DFT results

| Formula | System | Functional | Remark | Computed doping-induced band gap change between the host-like band edges [eV] |
|---|---|---|---|---|
| HfS2 (P-3m1) with 2.08% of the Hf sites occupied by Ta (3.1×10²⁰ cm⁻³) | bulk layered compound, periodic impurities in the neutral charge state, lattice vectors from r2SCAN+rVV10 before doping, SOC off | TASK on r2SCAN+rVV10 geometries | not checked against measurements; other states lie between the host-like edges | -0.032 |